Be26 Pd1 S27 in F4̄3m / DFT-r2SCAN / density 2.52 g/cm3 / formation energy with respect to competing phases 43 meV/atom / cohesive energy 4.52 eV atom⁻¹